Within HISS, tetragonal AlFe$_{2}$Ir$_{2}$SnTi$_{2}$ (space group P$\bar{4}$m2) (remark: doubtful: the cells may be in different spin or electronic states, so their differences needn't come from the stated change) is found to have a maximum local spin moment of 1.016 μB.
Within DFT-r2SCAN, rhombohedral La$_{2}$NiO$_{6}$V (space group R$\bar{3}$) (remark: not the ground state) is found to have a maximum local spin moment of 1.640 μB.
trigonal F$_{6}$MnNa$_{2}$ (space group P$\bar{3}$1m) (AFM, alternating (0001) planes) was studied in DFT-HSE06, where its maximum local spin moment equals 2.662 μB and its energy relative to the FM-initialized state equals -0.06 meV per Mn atom.
rhombohedral MnO (manganese(II) oxide) (space group R$\bar{3}$m) was studied in LDA+U, where its maximum local spin moment equals 4.523 μB. In experiments on it, the ordered moment is 4.7 μB (NaCl type, rhombohedrally distorted, for Mn).
monoclinic Co$_{3}$O$_{6}$Rb (space group C2/m) ((010) biaxial strain, ε = -2%) was studied in DFT-HSE06 (remark: doubtful: the run may have ended in a false, metastable or unconverged electronic or spin state), where its maximum local spin moment equals 1.014 μB.
rhombohedral B$_{2}$CoGaO$_{6}$ (space group R$\bar{3}$) (ferromagnetic configuration) was studied in CAM-B3LYP, where its maximum local spin moment equals 3.230 μB.
Within MS-PBEl, orthorhombic CrIr$_{5}$ (space group Cmmm) (parallel spin alignment) is found to have a maximum local spin moment of 1.740 μB.
triclinic As$_{2}$CuO$_{6}$ (space group P$\bar{1}$) (under uniaxial strain of -1.6% in the [010] direction) was studied in CAM-B3LYP, where its maximum local spin moment equals 0.730 μB.
orthorhombic AuFePd$_{4}$ (space group Pmmm) (udud magnetic order) was studied in DFT-PBEsol, where its maximum local spin moment equals 3.166 μB, its relative energy ΔE (FM start = 0) equals 94.94 meV per Fe atom and its electronic DOS in a window of about ±0.4 eV centered on the Fermi energy equals 1.007 states/eV per atom.
Within DFT-PBEsol, CaMnF6 (space group C2/m) is found to have a maximum local spin moment of 2.676 μB and a structural energy difference relative to the R$\bar{3}$ form of 1.84 meV per atom.
trigonal Co$_{5}$Pd (space group P$\bar{3}$m1) was studied in DFT-PBEsol, where its maximum local spin moment equals 1.777 μB.
tetragonal CrMn$_{2}$Se$_{4}$ (space group P$\bar{4}$2m) was studied in M06-SX (remark: doubtful), where its maximum local spin moment equals 4.400 μB.